Calculated properties

According to TASK, S substituting for I (site 2 of 2) in Na2GaI3 in Immm (1 in 27) has a total magnetic moment per cell of 0.971 μ_B and a maximum local spin moment of 0.155 μ_B.
At the DFT (PBEsol) level, a neutral Ga monovacancy (site 2 of 5) in trigonal AlAsGa5Sb5 in #156 (calculated in a cell of 36 atoms) (remark: doubtful: the moment doesn't fit the electron count, so bands are partly filled on this k-mesh) shows a total magnetic moment per cell of 0.735 μ_B and a maximum local spin moment of 0.073 μ_B.
At the optPBE-vdW level, a neutral Hg monovacancy (next to 4 Te) in monoclinic Hg5SSeTe3 in #8 (calculated in a cell of 30 atoms) (remark: doubtful) shows a total magnetic moment per cell of 0.085 μ_B.
At the DFT-LDA level, a neutral N monovacancy (site 1 of 4) in monoclinic Al3N2P in #8 (calculated in a cell of 36 atoms) (remark: doubtful) shows a total magnetic moment per cell of 0.101 μ_B and a maximum local spin moment of 0.005 μ_B.
At the TASK level, a neutral Li interstitial in monoclinic Li3Ni2O6Sb in #12 (calculated in a cell of 36 atoms) shows a total magnetic moment per cell of 11 μ_B and a maximum local spin moment of 1.624 μ_B.
According to EV93, a neutral Rb vacancy in Rb2PtH4 in P42/mnm (56-atom cell) has a total magnetic moment per cell of 1.001 μ_B and a maximum local spin moment of 0.155 μ_B.
According to PBEsol+D3(BJ), a neutral Ga monovacancy (site 3 of 4) in triclinic AlAs3Ga4P2 in #1 (calculated in a cell of 30 atoms) (remark: doubtful: the moment doesn't fit the electron count, so bands are partly filled on this k-mesh) has a total magnetic moment per cell of 0.526 μ_B and a maximum local spin moment of 0.145 μ_B.
At the rMS-RPBEl level, a neutral Se-on-Te antisite (site 1 of 4) in trigonal Mo2Se2Te4V in #156 (calculated in a cell of 36 atoms) shows a total magnetic moment per cell of 4.075 μ_B and a maximum local spin moment of 1.233 μ_B.
According to AM05, a neutral Hg monovacancy (site 1 of 3) in orthorhombic Hg4Se3Te in #31 (calculated in a cell of 32 atoms) (remark: doubtful: the moment doesn't fit the electron count, so bands are partly filled on this k-mesh) has a total magnetic moment per cell of 1.121 μ_B and a maximum local spin moment of 0.053 μ_B.
According to r2SCAN+D3(BJ)-ATM, Sn substituting for P (next to 4 In) in tetragonal Al3In2P5 in #119 (1 out of 25) has a total magnetic moment per cell of 1 μ_B and a maximum local spin moment of 0.163 μ_B.
At the r2SCAN+rVV10 level, Cr substituting for Mn in MnPtNi2N in P4/mmm (1 in 8) (remark: doubtful) shows a total magnetic moment per cell of 5.045 μ_B.
According to DFT (PBEsol), a neutral Na monovacancy (site 1 of 2) in rhombohedral AgI6Na2Y in #146 (calculated in a cell of 30 atoms) (remark: doubtful: the moment doesn't fit the electron count, so bands are partly filled on this k-mesh) has a total magnetic moment per cell of 0.674 μ_B and a maximum local spin moment of 0.130 μ_B.
According to DFT (PBEsol), Cu substituting for Zr in reidite (ZrSiO4) in I41/a (1 in 8) has a total magnetic moment per cell of 3 μ_B and a maximum local spin moment of 0.892 μ_B.
According to rVV10, Cl substituting for S (site 2 of 3) in monoclinic S3SeSi2 in #8 (1 out of 24) has a total magnetic moment per cell of 1 μ_B and a maximum local spin moment of 0.127 μ_B.
At the optB88-vdW level, Te substituting for I in orthorhombic BrI2Li3 in #44 (1 out of 18) shows a total magnetic moment per cell of 1 μ_B and a maximum local spin moment of 0.717 μ_B.
At the DFT (PBEsol) level, Se substituting for Br in Sr3AsClBr2 in P4/mmm (1 in 8) (remark: doubtful) shows a total magnetic moment per cell of 0.068 μ_B and a maximum local spin moment of 0.005 μ_B.
At the r2SCAN meta-GGA level, a neutral Se monovacancy in orthorhombic AsCrSe in #29 (calculated in a cell of 24 atoms) shows a total magnetic moment per cell of 24 μ_B and a maximum local spin moment of 3.288 μ_B.
According to DFT-LDA, Ga substituting for Sn in TlSnCl3 in P-1 (1 in 6) has a total magnetic moment per cell of 0.999 μ_B and a maximum local spin moment of 0.339 μ_B.
According to DFT-LDA, Al substituting for Ge (site 3 of 3) in orthorhombic Ge3O8Sn in #47 (1 out of 9) (remark: doubtful) has a total magnetic moment per cell of 0.002 μ_B and a maximum local spin moment of 0.000 μ_B.
According to r2SCAN meta-GGA, a substitutional vanadium impurity in hexagonal diamond elemental silicon (1 out of 36) (remark: doubtful: the moment doesn't fit the electron count, so bands are partly filled on this k-mesh) has a total magnetic moment per cell of 1.149 μ_B and a maximum local spin moment of 1.346 μ_B.
At the r2SCAN meta-GGA level, As substituting for Po in cubic Ba2CdO6Po in #225 (1 out of 4) shows a total magnetic moment per cell of 1 μ_B and a maximum local spin moment of 0.155 μ_B.
According to DFT (PBEsol), a neutral Cl vacancy (next to 6 Cs) in Cs3MnCl5 in I4/mcm (36-atom cell) has a total magnetic moment per cell of 19 μ_B and a maximum local spin moment of 4.054 μ_B.
According to HSEsol, a neutral Ti vacancy (site 1 of 2) in Ti4CrN5 in R-3m (40-atom cell) has a total magnetic moment per cell of 8.33 μ_B and a maximum local spin moment of 2.393 μ_B.
At the r2SCAN+rVV10 level, I substituting for S in tetragonal BeCu2S4Si in #121 (1 out of 20) shows a total magnetic moment per cell of 1 μ_B and a maximum local spin moment of 0.250 μ_B.
At the r2SCAN meta-GGA level, a neutral Fe vacancy in BaLa2FeS5 in I4/mcm (36-atom cell) shows a total magnetic moment per cell of 14 μ_B and a maximum local spin moment of 3.595 μ_B.
At the r2SCAN+D3(BJ)-ATM level, Ti substituting for Nb (site 2 of 4) in VNb4O12 in P1 (1 in 8) shows a total magnetic moment per cell of 1 μ_B and a maximum local spin moment of 0.784 μ_B.
At the DFT-LDA level, a neutral Ga monovacancy (site 3 of 6) in orthorhombic As2Ga6P3Sb in #25 (calculated in a cell of 24 atoms) (remark: doubtful) shows a total magnetic moment per cell of 0.001 μ_B and a maximum local spin moment of 0.000 μ_B.
At the r2SCAN meta-GGA level, a neutral F monovacancy in rhombohedral Cs3F6Rh in #148 (calculated in a cell of 30 atoms) shows a total magnetic moment per cell of 1 μ_B and a maximum local spin moment of 0.754 μ_B.
At the PBEsol+SOC level, Se substituting for Cl in trigonal BaCl6InLi in #149 (x_Se = 16.7%) shows a total magnetic moment per cell of 0.987 μ_B, a maximum local spin moment of 0.476 μ_B and a maximum absolute site-resolved orbital moment m_orb of 0.022 μ_B.
At the r2SCAN+D3(BJ)-ATM level, Ta substituting for Cd in sphalerite-type cadmium(II) telluride (1 out of 16) (remark: doubtful: the moment doesn't fit the electron count, so bands are partly filled on this k-mesh) shows a total magnetic moment per cell of 2.75 μ_B and a maximum local spin moment of 1.548 μ_B.
At the DFT (PBEsol) level, Zn substituting for Al (site 1 of 2) in In3AlO6 in R-3 (1 in 4) shows a total magnetic moment per cell of 1 μ_B and a maximum local spin moment of 0.136 μ_B.
At the HSE06 hybrid DFT level, Lu substituting for Y in tetragonal Cu2O4Y in #88 (1 out of 4) shows a total magnetic moment per cell of 4 μ_B and a maximum local spin moment of 0.643 μ_B.